compound; symmetry; system; functional; remark; E_vac − E_VBM [eV]
VPO₅ (vanadyl phosphate); -; neutral vanadium-on-P antisite defect in a sheet, 28-atom supercell; PBEsol+U; -; 7.7
(100)-oriented GaAlSb₂ surface; Pmn2₁; 4.3 Å thick layer; HSE06; -; 5.7
Ga6Se5S; Cm; sheet, 1 layer; rVV10; doubtful; 6.0
(010)-oriented BaLaCuS₃ surface; P2₁/m; 6.1 Å thick layer; AM05; -; 3.6
CaHI (calcium hydride iodide); -; isolated sheet; r²SCAN; -; 6.8
SnSSe; -; S(Se)⁰ center in a sheet, 24-atom supercell; HISS; -; 7.3
BiSbTe₃; -; V(Te)⁰ center (next to 3 Bi and 3 Sb) in a sheet, 20-atom supercell; GGA-PBEsol; -; 4.6
(010)-oriented YAlN₂ surface; Pna2₁; 10.5 Å thick layer; LDA; -; 4.2
Ba4PbAt4; -; (001) film, about 11 Å thick (on the ordered crystal's own axes); TASK; -; 2.7
Ba2NbN3; C2/c; (001) surface, 6.6 Å film; GGA-PBEsol; -; 3.6
(100)-oriented SrIn₂I₄ surface; C2/m; 12.2 Å thick layer; r²SCAN; -; 5.9
Lu2Zr2O7; C2/m; (110) surface, 16.3 Å film; GGA-PBEsol; -; 6.6